Calculated properties

HSE06-D3(BJ)//r2SCAN+rVV10 gives the reaction Hf(OCH3)4* → Hf vacancy + Hf(OCH3)4(g) at a top Hf atom (originally bonded to 6 F; already out on the surface, 6.3 Å from its lattice site) on fluorinated (-111) facet of m-HfO2 carrying 18.3 F per square nanometre (for a reconstructed variant of the surface, lateral cell area 1.31 nm²) (remark: not checked against measurements; includes a rearrangement of the surface; the surface has many rebuilt forms, and lower ones may exist; the surface is metastable, as it has a lower form) an E_des(etch product) of 3.60 eV. r2SCAN+rVV10 gives the reaction Sr(NH2)* + F* → Sr vacancy + SrF(NH2)(g) at a top Sr atom (originally bonded to 7 F) on SrF2(111) facet (simulation cell with a 1.29 nm² cross-section parallel to the surface) (remark: not checked against measurements) an E_des(etch product) of 6.44 eV. HSE06-D3(BJ)//r2SCAN+rVV10 predicts that the reaction Zn(N2H4)2* + 2 F* → Zn vacancy + ZnF2(N2H4)2(g) at a top Zn atom (originally bonded to 5 F) on ZnF2(110) (1.65 nm² cell) (remark: not checked against measurements; a state may be metastable) has an E_des(etch product) of 4.31 eV. ωB97M-V//r2SCAN+rVV10 gives the reaction Sc(OH)* + 2 F* → Sc vacancy + ScF2(OH)(g) at a top Sc atom (originally bonded to 5 F) on (100) ScF3 at the fivefold site (simulation cell with a 1.62 nm² cross-section parallel to the surface) (remark: not checked against measurements; includes a rearrangement of the surface; the vacancy's form may be peculiar to r2SCAN+rVV10) an E_des(etch product) of 5.65 eV.